Calculated properties

rhombohedral Ba2N (space group No. 166), (10-11) face, slab thickness = 13.4 Å
functional: AM05
mean density of states in a window of roughly ±0.2 eV centred on EF: 0.440 states/eV per atom

CuPt-ordered GaAlAs2, neutral As-on-Ga antisite defect, 28-atom host supercell, chemical potentials taken from the elemental phases
functional: SevenNet-l3i5+D3(BJ) (machine-learned potential)
formation energy: 1.16 eV

cubic Al4Sb3As (space group No. 215), substitutional Ge impurity at the Sb site, 1 out of 12
functional: PBEsol
lattice constant a: 6.019 Å
average nearest-neighbor distance at the 4-coordinate dopant site: 2.462 Å
relative change in mean atomic volume: -1.388 %

cubic Cs7KF8 (space group No. 225)
functional: r2SCAN
volume per atom: 26.2 Å3/atom

rhombohedral GaInAsSb (space group No. 160), (11-20) face, slab thickness = 8.6 Å
functional: PBEsol
E_surf: 0.53 J/m^2

hexagonal HfWN2 (space group No. 187), substitutional vanadium impurity at the Hf site, 1 out of 9
functional: MACE-MPA-0 (machine-learned potential)
energy of substitution: 0.02 eV

orthorhombic SrH2, (001) face, slab thickness = 14.4 Å
functional: RPBE
remark: doubtful: it includes the strain energy of another functional's geometry
E_surf: 0.43 J/m^2

NaTl-type LiCd (space group No. 227), (111) face, slab thickness = 11.6 Å
functional: WC
remark: doubtful: it includes the strain energy of another functional's geometry
E_surf: 0.67 J/m^2

tetragonal LaOI (space group No. 129), freestanding sheet, 1 layer thick
functional: vdW-DF-cx
remark: doubtful
directionally averaged hole effective mass (harmonic mean): 0.579 m₀

orthorhombic Sn2SiGeO8 (space group No. 71)
functional: PBE
calculated largest spacing between adjacent energy levels near the Fermi level: 1.123 eV
calculated gap between the highest occupied and lowest unoccupied levels: 1.123 eV

Pt2Y (space group Fd-3m), neutral Y vacancy, 24-atom cell, Y-rich
functional: LDA
formation energy: 2.57 eV

cubic Te (space group No. 221)
functional: LDA
mean density of states in a window of roughly ±0.4 eV centred on EF: 0.581 states/eV per atom